Simulation summary

When Pt2NiTe6 in #148 is calculated with r2SCAN, the bulk modulus is 42 GPa.
We ran HSE06 on ZnPt2Rh in #65 and found that its bulk modulus is 238 GPa.
When MgZnCaBa in #216 is calculated with PBEsol, the bulk modulus is 24 GPa.
We ran r2SCAN on GaNiRu2 in #123 and found that its bulk modulus is 252 GPa.
When Al7CuCa2 in #99 is calculated with PET-OMAD-S (machine-learned potential), the bulk modulus is 61 GPa.
When PdZnP in #216 is calculated with PBEsol, the bulk modulus is 126 GPa.
When AlMgTlCl6 in #149 is calculated with PET-OMat-S (machine-learned potential), the bulk modulus is 20 GPa.
When Zn2BeS3 in #44 is calculated with LDA, the bulk modulus is 91 GPa.
We ran PBEsol on Hg2La3 in #139 and found that its bulk modulus is 38 GPa.
When ZnAuCaSr in #38 is calculated with PET-OMAD-S (machine-learned potential), the bulk modulus is 36 GPa.
When AlInMg6 in #38 is calculated with PBEsol, the bulk modulus is 43 GPa.
When NiCoHfSi2 in #119 is calculated with PBEsol, the bulk modulus is 188 GPa.
When HfCu2Ba2SeS4 in #12 is calculated with MACE-MPA-0 (machine-learned potential), the bulk modulus is 51 GPa.
When RuBa2LiO6 in #225 is calculated with MACE-MPA-0 (machine-learned potential), the bulk modulus is 86 GPa.
We ran PBEsol on Cu2S3 in #43 and found that its bulk modulus is 86 GPa.
We ran SevenNet-0 (machine-learned potential) on PtRhIr2 in #119 and found that its bulk modulus is 275 GPa.
When WPtNi in P4/nmm is calculated with PBEsol, the bulk modulus is 267 GPa.
We ran MACE-MPA-0 (machine-learned potential) on RuScK2O6 in #38 and found that its bulk modulus is 43 GPa.
When TaTiBa2O6 in #123 is calculated with MACE-MPA-0 (machine-learned potential), the bulk modulus is 148 GPa.
We ran PBEsol on Al4C2SSe in #82 and found that its bulk modulus is 111 GPa.
When Sn2CdSe3 in #164 is calculated with MACE-MPA-0 (machine-learned potential), the bulk modulus is 50 GPa.
When Ni3PtSr2 in #166 is calculated with PBEsol, the bulk modulus is 101 GPa.
We ran PBEsol on CuRhTi4 in #123 and found that its bulk modulus is 153 GPa.
We ran PBEsol on NbAlO4 in #119 and found that its bulk modulus is 185 GPa.
When Sn3IrLa in #107 is calculated with r2SCAN, the bulk modulus is 87 GPa.
We ran PET-OMat-S (machine-learned potential) on Ba4CuZn in P4/mmm and found that its bulk modulus is 14 GPa.
We ran PET-MAD-S 1.6 (machine-learned potential) on AuHf5 in #65 (remark: doubtful: it relaxed to a cell whose proportions differ from the given one's by over 8%) and found that its bulk modulus is 115 GPa.
We ran r2SCAN on Cs2Te5 in C2/m and found that its bulk modulus is 14 GPa.
We ran SevenNet-0 (machine-learned potential) on NiCuHf2 in #38 and found that its bulk modulus is 124 GPa.
When V2BiLuO8 in #82 is calculated with HSE06, the bulk modulus is 150 GPa.
When Mo2WNb in #216 is calculated with HSE06, the bulk modulus is 272 GPa.
We ran PBEsol on MgBe3Se4 in P-43m and found that its bulk modulus is 70 GPa.